Simulation summary

r2SCAN gives monoclinic Ca2BeN2 (#12) a net spin moment of 0.0 μB per atom. r2SCAN predicts that Ti8C3N4 (C2/m) has a shear elastic modulus of 181 GPa and a Young modulus of 438 GPa.